LAK on r²SCAN geometries gives an O atom (bonded to 1 In and 3 Ga; 3.97 Å from the defect) at an O vacancy holding two H (charge +2; as one H on metal and a hydroxyl; the missing O was bonded to 2 In and 1 Ga; nearest metals Ga at 1.8 Å, In at 2.3 Å, In at 2.9 Å, In at 3.7 Å and Ga at 3.7 Å) in amorphous indium-gallium oxide (1:1 In:Ga) (remark: such values missed their lab check; a learned potential made the glass) a nuclear quadrupole coupling constant C_Q of ¹⁷O of 1.79 MHz. HSE06 on r²SCAN geometries gives an O atom (bonded to 4 Zn at 1.92 to 2.08 Å) in amorphous gallium-zinc oxide (1:5 Ga:Zn) (defect-free, melt-quenched sample 5) (remark: such values missed their lab check; a learned potential made the glass) a nuclear quadrupole coupling constant C_Q of ¹⁷O of 2.46 MHz. LAK on r²SCAN geometries gives an O atom (bonded to 3 In; 2.97 Å from the defect) at an O vacancy holding one H (charge +1; as H on metal; the missing O was bonded to 3 In and 1 Zn; nearest metals In at 1.8 Å, Zn at 2.0 Å, In at 2.2 Å, Ga at 3.5 Å and Zn at 3.7 Å) in a-In–Ga–Zn–O with cation ratio In:Ga:Zn = 2:1:2 (remark: such values missed their lab check; a learned potential made the glass; includes a lasting rearrangement of the glass) a nuclear quadrupole coupling constant C_Q of ¹⁷O of 3.69 MHz. HSE06 on r²SCAN geometries predicts that an O atom (bonded to 2 In and 2 Ga at 1.93 to 2.24 Å) in amorphous indium-gallium oxide (1:2 In:Ga) (defect-free, melt-quenched sample 5) (remark: such values missed their lab check; a learned potential made the glass) has a nuclear quadrupole coupling constant C_Q of ¹⁷O of 1.33 MHz. HSE06 on r²SCAN geometries gives an O atom (bonded to 2 Ga and 2 Zn; 2.72 Å from the defect) at interstitial H (charge +1; as a hydroxyl; nearest metals Zn at 2.4 Å, Ga at 2.5 Å, In at 2.7 Å, Zn at 2.8 Å and Zn at 2.9 Å) in a-In–Ga–Zn–O with cation ratio In:Ga:Zn = 1:2:1 (remark: such values missed their lab check; a learned potential made the glass) a nuclear quadrupole coupling constant C_Q of ¹⁷O of 2.41 MHz. r2SCAN gives an O atom (bonded to 1 In and 2 Ga; 2.86 Å from the defect) at an O vacancy holding one H (charge +1; as H on metal; the missing O was bonded to 2 In and 1 Ga; nearest metals Ga at 1.9 Å, In at 2.1 Å, In at 2.7 Å, In at 3.3 Å and In at 3.5 Å) in amorphous indium-gallium oxide (2:1 In:Ga) (remark: such values missed their lab check; a learned potential made the glass) a nuclear quadrupole coupling constant C_Q of ¹⁷O of 5.03 MHz and an asymmetry parameter of the nuclear quadrupole interaction of 0.46. LAK on r²SCAN geometries predicts that an O atom (bonded to 2 Ga and 1 Zn; 3.07 Å from the defect) at interstitial H (charge +1; as a hydroxyl; nearest metals Ga at 2.4 Å, Ga at 2.5 Å, Ga at 2.5 Å, Zn at 3.0 Å and Ga at 3.1 Å) in amorphous gallium-zinc oxide (5:1 Ga:Zn) (remark: such values missed their lab check; a learned potential made the glass) has a nuclear quadrupole coupling constant C_Q of ¹⁷O of 4.44 MHz. LAK on r²SCAN geometries gives an O atom (bonded to 2 In and 2 Zn; 3.38 Å from the defect) at an O vacancy with one H 2.5 Å away (charge -1; as H on metal; the missing O was bonded to 1 In and 3 Zn; the metals nearest to the vacant site are In at 1.6 Å, Zn at 1.8 Å, Zn at 1.8 Å, Zn at 2.1 Å and In at 3.4 Å) in amorphous indium-zinc oxide (1:2 In:Zn) (remark: such values missed their lab check; a learned potential made the glass; it may ionize in a larger cell; metals trap two of the electrons, and in HSE06 such forms are almost never as stable as charge +1) a nuclear quadrupole coupling constant C_Q of ¹⁷O of -3.23 MHz. HSE06 on r²SCAN geometries gives an O atom (bonded to 1 Ga and 3 Zn; 3.44 Å from the defect) at an O vacancy (charge +2; the missing O was bonded to 1 Ga and 2 Zn; nearest metals Zn at 1.8 Å, Ga at 1.9 Å, Zn at 2.2 Å, Ga at 3.1 Å and Zn at 3.4 Å) in amorphous gallium-zinc oxide (1:2 Ga:Zn) (remark: such values missed their lab check; a learned potential made the glass; includes a lasting rearrangement of the glass) a nuclear quadrupole coupling constant C_Q of ¹⁷O of -2.56 MHz. r2SCAN predicts that an O atom (bonded to 4 Zn; 3.38 Å from the defect) at interstitial H (charge -1; as H on metal; nearest metals Zn at 1.6 Å, Zn at 1.7 Å, Zn at 2.9 Å, Zn at 3.2 Å and Zn at 3.2 Å) in amorphous indium-zinc oxide (1:5 In:Zn) (remark: such values missed their lab check; a learned potential made the glass; usually not the lowest form at this charge; includes a lasting rearrangement of the glass) has a nuclear quadrupole coupling constant C_Q of ¹⁷O of 1.51 MHz and an asymmetry parameter of the nuclear quadrupole interaction of 0.76. r2SCAN predicts that an O atom (bonded to 3 Ga; 2.56 Å from the defect) at an O vacancy holding two H (charge 0; as two H on metals; the missing O was bonded to 2 Ga and 1 Zn; nearest metals Ga at 1.8 Å, Ga at 2.4 Å, Zn at 2.6 Å, Ga at 3.0 Å and Ga at 3.6 Å) in a-In–Ga–Zn–O with cation ratio In:Ga:Zn = 1:4:1 (remark: such values missed their lab check; a learned potential made the glass; includes a lasting rearrangement of the glass) has a nuclear quadrupole coupling constant C_Q of ¹⁷O of 4.57 MHz and an asymmetry parameter of the nuclear quadrupole interaction of 0.45. r2SCAN predicts that an O atom (bonded to 2 In, 1 Ga and 1 Zn at 1.96 to 2.21 Å) in amorphous In-Ga-Zn oxide (In:Ga:Zn = 4:1:1) (defect-free, quenched sample 6) (remark: such values missed their lab check; a learned potential made the glass) has a nuclear quadrupole coupling constant C_Q of ¹⁷O of -1.13 MHz and an asymmetry parameter of the nuclear quadrupole interaction of 0.57.